Computed values

vdW-DF-C09 gives In2Sc3N5 [R-3m] (remark: doubtful: it includes the strain energy of another functional's geometry) a ΔHf of -1.52 eV/atom.